First-principles data

* gaseous MoCl3(NMe2), name: trichloro(dimethylamido)molybdenum: ωB97M-V//ωB97X-D3(BJ) Mo-centred 4d character of the orbital holding the additional electron in the structurally relaxed anion 70 %, Cl-centred 3p character of the orbital holding the additional electron in the structurally relaxed anion 25 %, r.m.s. radius of the attached electron's orbital in the geometry-optimised anion 1.7 Å
* gaseous MoO2FCl, name: chlorofluorodioxomolybdenum: ωB97M-V//ωB97X-D3(BJ) Mo-centred 4d character of the orbital holding the additional electron in the structurally relaxed anion 61 %, O-centred 2p character of the orbital holding the additional electron in the structurally relaxed anion 16 %, Cl-centred 3p character of the orbital holding the additional electron in the structurally relaxed anion 8 %, F-centred 2p character of the orbital holding the additional electron in the structurally relaxed anion 6 %, proportion of the additional electron's orbital in the relaxed negative ion not described by the free atoms' occupied shells 6 %, r.m.s. radius of the attached electron's orbital in the geometry-optimised anion 1.5 Å
* gaseous MoO2Me, name: methyldioxomolybdenum: ωB97M-V//ωB97X-D3(BJ) (remark: a ground state's spin is unsure) Mo-centred 4d character of the orbital holding the additional electron in the structurally relaxed anion 71 %, O-centred 2p character of the orbital holding the additional electron in the structurally relaxed anion 19 %, proportion of the additional electron's orbital in the relaxed negative ion not described by the free atoms' occupied shells 6 %, r.m.s. radius of the attached electron's orbital in the geometry-optimised anion 1.4 Å
* gaseous MoOBr2, name: dibromooxomolybdenum: ωB97M-V//ωB97X-D3(BJ) Mo-centred 4d character of the orbital holding the additional electron in the structurally relaxed anion 77 %, Mo-centred 5s character of the orbital holding the additional electron in the structurally relaxed anion 18 %, r.m.s. radius of the attached electron's orbital in the geometry-optimised anion 1.5 Å
* gaseous MoO2Cl2(SMe2), name: dichloro(dimethyl sulfide)dioxomolybdenum: ωB97M-V//ωB97X-D3(BJ) Mo-centred 4d character of the orbital holding the additional electron in the structurally relaxed anion 61 %, O-centred 2p character of the orbital holding the additional electron in the structurally relaxed anion 20 %, Cl-centred 3p character of the orbital holding the additional electron in the structurally relaxed anion 12 %, proportion of the additional electron's orbital in the relaxed negative ion not described by the free atoms' occupied shells 5 %, r.m.s. radius of the attached electron's orbital in the geometry-optimised anion 1.6 Å
* gaseous Mo(iPrCp)2H, name: hydridobis(isopropylcyclopentadienyl)molybdenum: ωB97M-V//ωB97X-D3(BJ) Mo-centred 4d character of the orbital holding the additional electron in the structurally relaxed anion 76 %, C-centred 2p character of the orbital holding the additional electron in the structurally relaxed anion 15 %, Mo-centred 5s character of the orbital holding the additional electron in the structurally relaxed anion 5 %, r.m.s. radius of the attached electron's orbital in the geometry-optimised anion 1.7 Å
* gaseous MoCl4(NCMe)2, name: bis(acetonitrile)tetrachloromolybdenum: ωB97M-V//ωB97X-D3(BJ) Mo-centred 4d character of the orbital holding the additional electron in the structurally relaxed anion 69 %, Cl-centred 3p character of the orbital holding the additional electron in the structurally relaxed anion 28 %, r.m.s. radius of the attached electron's orbital in the geometry-optimised anion 1.7 Å